DFT results

formula & space group & functional & bulk modulus [GPa] \\
\hline
PbBi14TcAs8S12 & Cm & r²SCAN+rVV10 & 41 \\
trigonal scandium telluride ScTe$_{2}$ & P-3m1, No. 164 & r²SCAN+D4 & 26 \\
cubic niobium aluminum carbide Nb$_{3}$Al$_{2}$C & P4$_{1}$32, No. 213 & r²SCAN+rVV10 & 202 \\
cubic dicalcium germanate & Fd-3m, No. 227 & r2SCAN & 139 \\
PtV5F24 & P-1 & r²SCAN+rVV10 & 32 \\
hexagonal Cs$_{2}$BaIn$_{4}$B$_{4}$N$_{4}$ & P-6m2, No. 187 & r²SCAN+rVV10 & 42 \\
tetragonal ScHfSn intermetallic & P4/nmm, No. 129 & r2SCAN & 88 \\
monoclinic aluminum rhenium oxide AlReO$_{4}$ & P2/c, No. 13 & r2SCAN & 260 \\
tetragonal zirconium titanium silicide ZrTiSi & P4/nmm, No. 129 & r2SCAN & 137 \\
tetragonal lanthanum aluminum boride La$_{2}$Al$_{2}$B$_{9}$ & I4/mmm, No. 139 & PBEsol & 141 \\
trigonal strontium yttrium zirconium nitride SrY$_{2}$Zr$_{6}$N$_{9}$ & P-31m, No. 162 & r2SCAN & 217 \\
Hf6Pd16Al7 & Fm-3m & LDA & 188 \\
SrCaPb2O6 & R3 & r2SCAN & 110 \\
monoclinic ScTa$_{24}$As$_{16}$S$_{16}$ & Pm, No. 6 & r2SCAN & 87 \\
Ca2Pb3O8 & C2/m & r2SCAN & 101 \\
monoclinic sodium niobium oxide Na$_{11}$Nb$_{4}$O$_{16}$ & C2/m, No. 12 & r2SCAN & 68 \\